[MACE-MPA-0 (machine-learned potential)] B2 W₀.₅Mo₀.₅, under an applied pressure of 6 GPa: enthalpy relative to the CuPt type structure = -408.1 meV/atom
[MEAM (force field)] NiPt (space group Pm-3m), under an applied pressure of 1.5 GPa: enthalpy relative to the CuPt type structure = 260.1 meV/atom